Within r²SCAN+rVV10+SOC, tetragonal Pb₇Ir₂Ca in I4/mmm, No. 139 is found to have a volume of 26 Å³ per atom.

Within B1WC, BaCaZnP2 in Cmc21 is found to have a computed smallest direct gap of 1.507 eV.